Simulation summary

Calculations on CaLa2Au3 (#65) with r2SCAN yield a mean Bader basin volume (Ca) of 14.7 Å³, a mean Bader basin volume (La) of 22.2 Å³ and a mean Bader basin volume (Au) of 32.1 Å³. Calculations on V4CAs2 (#55) with r2SCAN yield an electrons per atom (filled shells, V 3d) of 4.0, a band centre from the Fermi level (filled shells, V 3d) of -2.35 eV, an electrons per atom (filled shells, C 2p) of 3.3, a band centre from the Fermi level (filled shells, C 2p) of -4.51 eV, an electrons per atom (filled shells, As 4s) of 1.6 and a band centre from the Fermi level (filled shells, As 4s) of -12.28 eV. With r2SCAN, we obtain for Ba3Ac2PuN6 (C2/m) an effective density of valence states at 300 K of 2e+19 per cm³, a distance to the next valence band of its spin of 0.39 eV and a distance to the valence top of the other spin of 0.40 eV. Calculations on V4SbS8 (#216) with r2SCAN yield a mean Bader basin volume (V) of 9.7 Å³, a mean Bader basin volume (Sb) of 23.0 Å³ and a mean Bader basin volume (S) of 24.4 Å³. Calculations on C3H3IO2 (#64) with r²SCAN+rVV10 shifted to the HSE06 gap yield an onset of direct absorption at 1 per μm of 3.62 eV, a calculated onset above band gap of 0.02 eV, an onset of direct absorption at 10 per μm of 3.78 eV, a direct absorption at 589 nm of 0.00 per μm and an efficiency of an ideal solar cell 0.5 μm thick by direct absorption of 0.8 %. Calculations on K(O2)F2 (#12) with r²SCAN+rVV10 yield a mean Bader basin volume (K) of 19.4 Å³, a mean Bader basin volume (O) of 12.3 Å³ and a mean Bader basin volume (F) of 17.2 Å³. With HSE06, we obtain for NiFeTe (P-3m1) a calculated band gap of 0.00 eV. With r2SCAN, we obtain for Nd3Cu3Sb4 (I-43d) a mean electron effective mass of 0.25 m_e. Calculations on VNiPd (Pmmm) with r2SCAN yield a resistivity times mean free path along worst axis of 33.9 ×10⁻¹⁶ Ω m². With r2SCAN, we obtain for VMoNi6 (Pmm2) an interband ε2 (0.5 eV) of 42, an interband ε2 (0.75 eV) of 41, an interband ε2 (1 eV) of 52, an interband ε2 (1.25 eV) of 49, an interband ε2 (1.5 eV) of 46 and an interband ε2 (2 eV) of 48. Calculations on BiNpTe (#129) with r²SCAN+rVV10 yield a nearest neighbours (Bi–Bi) of 3.13 Å and a nearest neighbours (Np–Te) of 3.23 Å. With r2SCAN, we obtain for V2NiAl (#123) a mean Bader charge (V) of 0.46 e, a mean Bader charge (Ni) of -1.70 e and a mean Bader charge (Al) of 0.78 e. Calculations on CaScOsO6 (#163) with r2SCAN yield a states at the Fermi level per eV per atom of its element (Ca 3d) of 0.074, a states at the Fermi level per eV per atom of its element (Sc 3d) of 0.079, a states at the Fermi level per eV per atom of its element (Os 5d) of 1.34 and a states at the Fermi level per eV per atom of its element (O 2p) of 0.22. With r²SCAN+rVV10, we obtain for AgMnInTe3 (#8) an elastic constant (C11) of 65.5 GPa, an elastic constant (C12) of 29.9 GPa, an elastic constant (C13) of 33.4 GPa, an elastic constant (C22) of 62.8 GPa, an elastic constant (C23) of 36.5 GPa and an elastic constant (C33) of 61.1 GPa. Calculations on TiPd4 (I4/m) with r2SCAN yield a field gradient Vzz (Ti) of 0.28 ×10²¹ V/m², a field gradient's asymmetry (Ti) of 0.00, a quadrupole coupling size (Ti) of 1.67 MHz, a highest NQR line (Ti) of 0.357 MHz, a field gradient Vzz (Pd) of -4.78 ×10²¹ V/m² and a field gradient's asymmetry (Pd) of 0.64. Calculations on CaRhAs2 (P4/nmm) with r2SCAN yield a formation energy of -0.87 eV/atom.